Within RPBE, the C-decorated coherent Rh(111)/Ru(0001) interface (0.75 nm² of interface per solute atom, supercell with 1:1 surface cells, rotation angle 0°, in-plane strains in Ru of -0.6% and -0.6%) (remark: not checked against measurements; an idealized interface, with no sites tried inside the Ru) is found to have an energy change on moving the solute from an interstitial site in bulk Rh to the most stable segregation site of -0.08 eV. H impurity at the Σ9 (114)[1-10] symmetric tilt grain boundary in face-centered cubic Rh (areal solute density 1/1.23 nm⁻²) was studied in r2SCAN (remark: this method missed its lab check), where its energy change on moving the solute from an interstitial site in bulk Rh to the most stable segregation site equals -0.21 eV. Within RPBE, O impurity at the coincidence interface of (111)-oriented Rh and (0001)-oriented Ti (1.00 nm² of interface per solute atom, supercell with 16:13 surface cells, rotation angle 13.9°, in-plane strains in Ti of 1.6% and 1.6%) (remark: not checked against measurements; an idealized interface, with no sites tried inside the Ti; a lower structure may exist) is found to have an energy change on moving the solute from an interstitial site in bulk Rh to the most stable segregation site of -5.45 eV. O at the coincidence interface of Rh(111) with Ti-terminated TiN(111) (most stable interstitial site, one solute atom per 1.00 nm², matched at 16:13 surface cells, rotated by 13.9°, TiN strained by -0.4% and -0.4%) was studied in r2SCAN (remark: not checked against measurements; an idealized interface, with no sites tried inside the TiN), where its segregation energy from interstitial solution in bulk rhodium (negative when the solute is bound) equals -2.79 eV.